Simulation summary

Calculations on a (11-20) slab of Au2SnBi (P-6m2) (8.9 Å film) with HISS yield a calculated energy band gap of 0.00 eV.
With GGA-PBEsol, we obtain for Be2GeSiAs3P (P1) a hole effective mass (harmonic mean over directions) of 0.214 m_0, a VRH shear modulus G of 57.93 GPa, an isotropic Young's modulus in the Voigt–Reuss–Hill (VRH) scheme of 140.8 GPa, a Γ-point frequency of the computational cell's topmost phonon branch of 583.7 cm^-1, a ΔE_mix vs. I-4 Be2GeSiP4 and I-4 Be2GeSiAs4 of 3.141 meV atom⁻¹ and a Hill-averaged Poisson ratio of 0.216.
Calculations on α-iron disilicide with LDA yield a near-Fermi-level density of states (DOS, window half-width ≈ 0.2 eV) of 0.401 states/eV per atom and a Fermi-surface average of vF of 2.266 10⁵ m/s.
Calculations on a (100) slab of K5H4F (Immm) (5.9 Å film) with GGA-PBEsol yield a surface formation energy of 0.36 J/m^2.
Calculations on La substituting for Ba (LaBa) in BaSrGeO4 (P2_1/m) (25% La) with vdW-DF-cx yield a calculated ε(lowest unoccupied) − ε(highest occupied) of 0.000 eV.
Calculations on Ge substituting for Al (Ge_Al) in Ti2VIr2CoAl2 (P-4m2) (1 in 8) with r²SCAN yield an energy of substitution of 0.94 eV.
Calculations on a neutral vacant Si site (VSi) (12-fold site) in Ti2MoC2Si (P3m1) (48-atom cell) with GAM yield a near-Fermi-level density of states (DOS, window half-width ≈ 0.4 eV) of 0.443 states/eV per atom.
With GGA-PBEsol, we obtain for stannite copper cadmium germanium sulfide a min. optical phonon freq. at Γ (imag. as negative) of 58.15 cm^-1.
Calculations on a (010) slab of La5YSb6 (C2/m) (6.8 Å film) with GGA-PBEsol yield a work function φ of 3.51 eV.
With GGA-PBEsol, we obtain for a neutral B vacancy in GaAlBN3 (Cc) (36-atom cell, from the pure elements) (remark: doubtful: the cell, or its vacuum, may be too small for this result) an E_form of 7.63 eV.
Calculations on a (110) slab of IrCuO4 (I4_1md) (8.8 Å film) with LDA yield a calculated energy band gap of 0.00 eV.
With GGA-PBEsol, we obtain for TiNb2Ga4 (I4/mmm) an atomic volume of 16.4 Å^3/atom.
With r²SCAN, we obtain for a (100) slab of Y5Bi4Se (I4/m) (9.7 Å film) a mean nearest-neighbour (NN) spacing of 2.996 Å, a separation of the film's two opposite outermost atomic planes of 9.335 Å and a shortest interatomic distance of 2.956 Å.
Calculations on Rh substituting for Ti (RhTi) (8-fold site) in pentatitanium trisilicide (Ti5Si3) (P6_3/mcm) (1 in 20) with r²SCAN yield an energy of substitution of 0.08 eV.
With r²SCAN, we obtain for the (010) surface of Fe2Zr3Si4 (C2/m) (3.9 Å film) a mean nearest-neighbour (NN) spacing of 2.299 Å, a separation of the film's two opposite outermost atomic planes of 2.483 Å and a shortest interatomic distance of 2.177 Å.
Calculations on O substituting for N (ON) in Ti4C3N (Pm-3m) (1 in 4) with r²SCAN yield a lattice parameter a of 4.309 Å, a mean distance between the dopant and its 6 nearest neighbours of 2.209 Å and a volume change per atom of 0.135 %.
With optB86b-vdW, we obtain for a neutral Sn-on-Ge antisite in SnGeTe3 (P-31m) (30-atom cell) a near-Fermi-level density of states (DOS, window half-width ≈ 0.4 eV) of 0.357 states/eV per atom.
With r²SCAN, we obtain for a (100) slab of V3Co7 (C2/m) (12.4 Å film) (remark: doubtful) a surface formation energy of 2.20 J/m^2.
Calculations on W2Mo2NbCrC6 (Cm) with GGA-PBEsol (remark: doubtful: it relaxed to a cell whose proportions differ from the given one's by over 8%) yield a near-Fermi-level density of states (DOS, window half-width ≈ 0.4 eV) of 0.344 states/eV per atom, a VRH shear modulus G of 231.6 GPa, an isotropic Young's modulus in the Voigt–Reuss–Hill (VRH) scheme of 572.2 GPa, a Γ-point frequency of the computational cell's topmost phonon branch of 674.0 cm^-1, a ΔE_mix vs. Amm2 WMoCrC3 and Amm2 WMoNbC3 of 5.249 meV atom⁻¹ and a Hill-averaged Poisson ratio of 0.236.
With GGA-PBEsol, we obtain for Pt5Ni3Cu8 (C2/m) a near-Fermi-level density of states (DOS, window half-width ≈ 0.4 eV) of 0.783 states/eV per atom.
With LDA, we obtain for the (001) surface of pyrite-type FeTe2 (Pa-3) (15.4 Å film) a near-Fermi-level density of states (DOS, window half-width ≈ 0.2 eV) of 0.548 states/eV per atom.
Calculations on BeGeAs2 (I-42d) with GGA-PBEsol yield a hole effective mass (harmonic mean over directions) of 0.176 m_0, a VRH shear modulus G of 52.93 GPa, an isotropic Young's modulus in the Voigt–Reuss–Hill (VRH) scheme of 128.8 GPa, an elastic stiffness constant C11 of 126.7 GPa, an elastic stiffness constant C12 of 51.32 GPa and an elastic stiffness constant C13 of 49.14 GPa.
Calculations on Cd substituting for In (CdIn) (site 2 of 3) in In3Ga2Al3P8 (Cm) (1 in 6) with PET-OMat-S+D3(BJ) (machine-learned potential) yield an energy of substitution of 0.83 eV.
Calculations on a neutral Cs interstitial in CsC2O2 (C2/m) (40-atom cell) with GGA-PBEsol yield a M_tot per cell of 0.995 Bohr magnetons and a max. atomic spin moment ms of 0.038 Bohr magnetons.
Calculations on a neutral vacant Ru site (VRu) in SrRuFeGe2 (I-4m2) (25-atom cell) with r²SCAN yield a mean radial displacement of the defect's first coordination shell (positive outward) of -0.189 Å and a maximum host-atom displacement of 0.263 Å.
With r2SCAN+D3(BJ)-ATM, we obtain for a neutral vacant Ag site (VAg) (site 2 of 2) in CaAg2TeSe4 (Imma) (32-atom cell) a near-Fermi-level density of states (DOS, window half-width ≈ 0.4 eV) of 0.479 states/eV per atom.
Calculations on C substituting for N (CN) (site 4 of 4) in Ta7NbN8 (C2) (1 in 24) with r²SCAN yield an energy of substitution of 1.68 eV.
Calculations on a neutral Pd vacancy (site 1 of 3) in Ca2Pd4CuAs3 (P-4m2) (30-atom cell, from the pure elements) with GGA-PBEsol yield an E_form of 1.10 eV.
With PBEsol+DMFT, we obtain for Cr2Pd2AgAu3 (Fmmm) a largest long-lived d-shell local moment in the paramagnetic state of 4.465 Bohr magnetons and a largest instantaneous d-electron local moment of 4.531 Bohr magnetons.
Calculations on Ni3Cu (Pmm2) with r²SCAN yield a lattice parameter a of 2.465 Å, a unit-cell edge length b of 4.053 Å and a lattice parameter c of 4.300 Å.
Calculations on Ca4HfNb3N8 (R-3m) with GGA-PBEsol yield an elastic stiffness constant C33 of 383.7 GPa, an elastic stiffness constant C44 of 143.4 GPa and a Hill-averaged Poisson ratio of 0.202.
Calculations on a (11-20) slab of SrZrPI (R3m) (6.1 Å film) with GGA-PBEsol yield a calculated energy band gap of 0.00 eV.